We ran r2SCAN+rVV10 on W3Mo (Fm-3m) and found that its specific surface energy of the easiest face in its most favourable termination is 3.45 J m-2 and its work function of the most stable termination of the lowest-energy surface is 4.67 eV. When β-MgMoO4 is calculated with r²SCAN, the ΔHf is -2.5 eV atom⁻¹. In the lab, it shows a formation enthalpy of -1401.2 kJ/mol (298 K). We ran r²SCAN on the (10-10) ordered ZrSb0.5P0.5 surface (No. 194) (remark: on (10−10), N next to Zr, H to Sb and Zr) and found that its dissociation barrier of adsorbed NH3 (r2SCAN) is 1.49 eV, its DFT-r2SCAN reaction barrier for NH3 dissociation starting from the free molecule and clean surface is 0.32 eV, its DFT-r2SCAN energy of side-by-side NH3 dissociation products is -0.01 eV and its ETS for NH3 dissociation in r2SCAN is 0.319 eV. When the (010) surface of Mg7Ta16AsO48 (Fmmm) is calculated with r²SCAN, the surface formation energy is 1.2 J m-2. When V7Zn (No. 166) is calculated with r²SCAN, the shear modulus G is 54 GPa and the Young modulus is 144 GPa. When an isolated Pb solute atom in Nb2V2C3 (No. 12) is calculated with r²SCAN, the enthalpy of solution of Pb is 5.73 eV, the Pb dissolution enthalpy under solute-saturated conditions is 5.73 eV and the relaxation volume of the Pb solute is 6.1 Å3. We ran HSE06 on TlBC4N4 (No. 88) and found that its calculated direct band gap is 6.26 eV and its calculated band gap with SOC is 5.94 eV. When SrMgAg (No. 62) is calculated with r²SCAN, the shear modulus G is 15 GPa and the Young modulus is 39 GPa. We ran r²SCAN on an isolated Nb solute atom in HfTa5C5 (No. 12) and found that its enthalpy of solution of Nb is -0.71 eV, its Nb dissolution enthalpy under solute-saturated conditions is -0.07 eV and its relaxation volume of the Nb solute is 0.6 Å3. We ran PBEsol on IrO3 (No. 167) and found that its shear modulus G is 95 GPa and its Young modulus is 226 GPa. When ZnAlAsSe (No. 160) is calculated with r²SCAN, the shear modulus G is 38 GPa and the Young modulus is 95 GPa. When the (3 1 1) C15 PrPt2 surface is calculated with r²SCAN, the surface formation energy is 1.5 J m-2. We ran r²SCAN on KCdAs (No. 194) and found that its V/N is 30 Å³/atom. We ran HSE06 on ZrSn2O6 (No. 136) and found that its minimum vertical separation between the two lowest conduction bands near the CBM (HSE06, up to 5 eV) is 0.44 eV. When Ba3Ge2O7 (I4/mmm) is calculated with r²SCAN, the calculated density is 6.78 g/cm^3, the E_compound − E_competing phases is 169 meV per atom and the atomization energy per atom is 5.27 eV atom⁻¹. When the (0 1 1) K2Ag2GeS4 surface (No. 70) is calculated with RPBE (remark: relaxed again to a c axis 8% longer than its try's), the H adsorption energy (RPBE) is 1.21 eV.